First-principles data

| Compound | Symmetry | Case | Theory | Result |
|---|---|---|---|---|
| Cs2RbTlF4 | P2/m | - | WC | mean electron effective mass 0.63 m_e |
| tetragonal Sr₂CuO₄ | I4/mmm | at 8 GPa | r2SCAN | density of states within about 0.2 eV of the Fermi level 0.223 states/eV per atom |
| tetragonal BeZnSe₂ | P4̄m2 | - | PET-OMAD-S (machine-learned potential) | energy of mixing from ZnSe and BeSe in the F-43m structure 22.19 meV/atom |
| monoclinic LaGaSe₂ | P2₁ | at 4 GPa | optB88-vdW | volume 24 Å³/atom |